Calculated properties

crystal  system  method  remark  log₁₀ of the equilibrium fractional surface coverage of the undissociated molecule at 250 °C, reactions excluded
Cl-covered α-cristobalite SiO2(101) (Cl coverage 4.9 nm⁻²)  HfCl4 adsorbed, lateral cell area 1.63 nm², under 10 Pa of gas  transition-state theory on HSE06-D3(BJ)//r2SCAN+rVV10  not checked against measurements  -8.6
clean Mo(110) surface  Mo(CO)6 adsorbed on a full inhibitor layer of pyridine (bound by pyridine → C5H4N* + ½ H2; 4.6 per nm²), less one molecule per cell,, lateral cell area 1.54 nm², under 10 Pa of gas  transition-state theory on r2SCAN+rVV10  not checked against measurements; it binds more strongly between the inhibitors; with estimated vibrations  -8.4
clean TiN(100)  tricarbonyl(2,3-dimethylbutadiene)ruthenium adsorbed on a full inhibitor layer of bis(dimethylamino)dimethylsilane (bound by SiMe2(NMe2)2 → SiC4H12N* + C2H6N*; 1.1 per nm²), less one molecule per cell,, lateral cell area 1.78 nm², under 10 Pa of gas  transition-state theory on optB88-vdW//r2SCAN+rVV10  not checked against measurements; with estimated vibrations  -1.8
bare Ru(0001)  (cyclopentadienyl)tris(dimethylamido)hafnium adsorbed on a full inhibitor layer of butylamine (bound by BuNH2 → C4H10N* + ½ H2; 2.5 per nm²), 1.57 nm² cell, gas at 10 Pa  transition-state theory on r2SCAN+rVV10  not checked against measurements; with estimated vibrations  -7.6